How well do first-principles methods describe Ca2NCl (R-3m)?

Lattice constant a
- calculated, GGA-PBEsol: 3.614 Å
- calculated, r²SCAN: 3.647 Å
- measured: 3.666 Å

Lattice constant c
- calculated, GGA-PBEsol: 19.58 Å
- calculated, r²SCAN: 19.72 Å
- measured: 19.711 Å